DFT results

Formula  Space group  Case  Method  Remark  Solution energy E_sol excluding zero-point energy [eV]  ZPE-corrected solution energy [eV]
Ni3Si  Pm-3m, cubic  iodine trapped by the nickel vacancy, I next to 11 Ni and 1 Si, one Si atom moved from its own site to a site of Ni, including the vacancy's formation, I taken from I2 gas, removed Ni referred to the pure element  DFT (r2SCAN)  not checked against measurements  5.07  5.10